Computed values

We ran SevenNet-0 (machine-learned potential) on LaNi$_2$Pt$_2$Ga$_6$ (Amm2) and found that its shear modulus (Hill average) is 22.26 GPa, its Young's modulus (Hill average) is 62.75 GPa, its highest zone-centre vibration of the computed cell is 203.4 cm⁻¹, its energy of mixing from LaPt4Ga6 and LaNi4Ga6 in the P-6m2 structure is -13.09 meV/atom, its Poisson's ratio (Hill average) is 0.409 and its longitudinal speed of sound in a polycrystal is 3.869 km/s. We ran DFT (LDA) on Al$_2$BPAs$_2$ (P3m1) (remark: doubtful: it includes the strain energy of another functional's geometry) and found that its formation energy is -0.1 eV/atom. We ran BLYP on substitutional vanadium on the yttrium site in M-yttrium niobate (site fraction 1/8) and found that its net spin moment of the cell is 2 μB and its largest spin moment on one atom is 1.825 μB. We ran DFT-PBEsol on the (100) surface of YIr4Ge6 (I-42m) (9.9 Å film) and found that its density of states within about 0.2 eV of the Fermi level is 0.415 states/eV per atom. When LuLaO$_2$ (11$\bar{2}$0) (R$\bar{3}$m) (10.1 Å slab) is calculated with r2SCAN+D4, the density of states within about 0.2 eV of the Fermi level is 0.414 states/eV per atom. When Sc$_3$RuCoGa$_4$ (P$\bar{6}$) is calculated with DFT-PBEsol, the formation energy is -0.6 eV/atom. When Ni$_2$ZrGe$_2$ (100) (P4/nmm) (7.6 Å slab) is calculated with DFT-PBEsol, the density of states within about 0.2 eV of the Fermi level is 0.740 states/eV per atom. We ran DFT (LDA) on substitutional oxygen on the nitrogen site (site 3 of 4) in Hf$_2$CN (Pmm2) (site fraction 1/8) (remark: doubtful: it includes the strain energy of another functional's geometry) and found that its substitution energy is -1.2 eV. When substitutional phosphorus on the selenium site (site 1 of 2) in Nb$_2$MoSe$_2$Te$_4$ (P3m1) (site fraction 1/8) is calculated with MS-B86bl (remark: doubtful: the cells may differ in a second way, such as a distortion that only some of them made, so their differences needn't come from the stated change), the density of states within about 0.4 eV of the Fermi level is 0.641 states/eV per atom. We ran DFT-r2SCAN on CoPdAs6 (C2/m) (remark: doubtful) and found that its density of states within about 0.4 eV of the Fermi level is 0.384 states/eV per atom. When NaCdAs (F$\bar{4}$3m) is calculated with DFT-HSE06, the theoretical band gap is 0.2 eV. We ran DFT-r2SCAN on an atomically thin sheet of manganese disulfide (MnS$_2$) and found that its ionization energy is 6.0 eV. We ran DFT-r2SCAN on Pt substituting for Au (next to 2 Au and 10 Ni) in Ni13Au3 (Amm2) (1 in 6) and found that its density of states within about 0.4 eV of the Fermi level is 1.123 states/eV per atom, its net spin moment of the cell is 18.57 μB and its largest spin moment on one atom is 0.799 μB. When Ru substituting for Si in InSiTe3 (P-31m) (1 in 6) is calculated with r2SCAN+D3(BJ), the lattice constant a is 7.050 Å, the lattice constant c is 7.220 Å, the mean distance from the doped site to its 4 nearest neighbours is 2.441 Å and the change in volume per atom is -0.679 %. We ran WC on Co$_4$PdNi (11$\bar{2}$0) (P$\bar{6}$m2) (3.8 Å slab) and found that its density of states within about 0.2 eV of the Fermi level is 1.324 states/eV per atom, its spin polarisation near the Fermi level is -73.67 % and its largest spin moment on one atom is 1.988 μB. We ran HSE03 on substitutional selenium on the tellurium site in tin ditelluride (SnTe$_2$) (C2/m) (site fraction 1/16) and found that its density of states within about 0.4 eV of the Fermi level is 0.520 states/eV per atom. When a neutral titanium vacancy in Hf$_2$TiSi$_2$ (P4/mbm) (supercell of 30 atoms) is calculated with DFT-PBEsol, the density of states within about 0.4 eV of the Fermi level is 0.732 states/eV per atom. We ran TPSS on alpha′-CoFe and found that its density of states within about 0.4 eV of the Fermi level is 0.741 states/eV per atom, its spin polarisation near the Fermi level is -59.74 % and its largest spin moment on one atom is 2.769 μB. When it is measured, the ordered moment is 2.9 μB (for Fe). We ran rVV10 on Sb4STe5 (C2/m) and found that its bulk modulus is 35 GPa. We ran DFT-r2SCAN on Ag12Al5Ga (P-62m) and found that its formation energy is 0.0 eV/atom. When a 2D form of PdLi2I6 is calculated with DFT-r2SCAN, the ionization energy is 6.5 eV. When MgCu2SiS2Te2 (Fmm2) is calculated with DFT (LDA), the hole mass (harmonic mean over directions) is 0.468 m_e. We ran PET-OMat-S (machine-learned potential) on neutral bromine on the osmium site in cubic potassium hexabromoosmate(IV) (36-atom cell, chemical potentials of the pure elements) (remark: doubtful: the cell's symmetry or starting geometry may have kept it from a lower structure) and found that its formation energy is 2.7 eV. We ran r2SCAN+SOC on LaSnSe (P4/nmm) and found that its formation energy is -1.5 eV/atom. When a neutral zinc vacancy (site 1 of 4) in Mg$_3$ScZn$_8$ (P3m1) (supercell of 36 atoms) is calculated with DFT-r2SCAN, the density of states within about 0.4 eV of the Fermi level is 0.325 states/eV per atom. When substitutional silicon on the oxygen site (next to 2 Mo and 1 Ni) in wolframite-type nickel molybdate (site fraction 1/32) is calculated with DFT-r2SCAN (remark: not the ground state), the net spin moment of the cell is 12 μB and the largest spin moment on one atom is 1.595 μB. We ran DFT-r2SCAN on MgLu$_2$B$_6$ (P6/mmm) and found that its bulk modulus is 172 GPa. We ran SevenNet-l3i5 (machine-learned potential) on Hf$_2$Co$_3$Al (P6$_3$/mmc) and found that its volume is 14 Å³/atom. When substitutional cadmium on the gallium site in Ag$_6$ZnGa (P4/mmm) (site fraction 1/4) is calculated with DFT (LDA), the density of states within about 0.4 eV of the Fermi level is 0.295 states/eV per atom. When Mn$_3$Ga$_2$Al$_2$ (100) (C2/m) (4.0 Å slab) is calculated with HISS, the density of states within about 0.2 eV of the Fermi level is 0.464 states/eV per atom, the spin polarisation near the Fermi level is -25.17 % and the largest spin moment on one atom is 4.336 μB. When In2TeS (Cm) is calculated with r2SCAN+D3(BJ), the bulk modulus is 26 GPa. When the (110) surface of K2NiO2 (I4/mmm) (5.5 Å film) is calculated with DFT-PBEsol, the ionization energy is 4.0 eV.